According to DFT (r2SCAN), Cd8La2LiZn in Pmm2 has a formation energy of -0.27 eV/atom.
According to MACE-MPA-0 (machine-learned potential), Ta2Mn7FeCd2 in Pm has a formation energy of 0.05 eV/atom.
At the rSCAN level, ordered Zr0.5Ti1.5B in Cm (remark: doubtful: it includes the strain energy of another functional's geometry) shows a formation energy of -0.52 eV/atom.
As measured, ZnTe (F-43m) has a formation enthalpy of -28.1 kcal/mol (298 K). At the DFT-PBEsol level, ZnTe in Pmmn shows a formation energy of -0.31 eV/atom.
According to MS2, Sr3Al3SiGeNbO14 in P3 (remark: doubtful: it includes the strain energy of another functional's geometry) has a formation energy of -2.90 eV/atom.
According to hybrid DFT (HSE06), Ba3Sr3Bi2SbCl3 in Cm has a formation energy of -1.67 eV/atom.
At the BLYP+D3 level, Cd4HgS2Se3 in Cm (remark: doubtful: it includes the strain energy of another functional's geometry) shows a formation energy of -0.72 eV/atom.
According to SevenNet-l3i5+D3(BJ) (machine-learned potential), Ba2SrSi3O9 in R-3m has a formation energy of -2.85 eV/atom.
At the optB88-vdW level, MoRu6 in C2/m (remark: doubtful: it includes the strain energy of another functional's geometry) shows a formation energy of 0.09 eV/atom.
At the hybrid DFT (HSE06) level, HfRhCuZn in F-43m (remark: doubtful: it includes the strain energy of another functional's geometry) shows a formation energy of -0.50 eV/atom.
According to BLYP, AgSnBi in F-43m has a formation energy of 0.10 eV/atom.
According to DFT (LDA), Sc2Pd2Sn in P4/mbm (remark: doubtful: it includes the strain energy of another functional's geometry) has a formation energy of -0.94 eV/atom.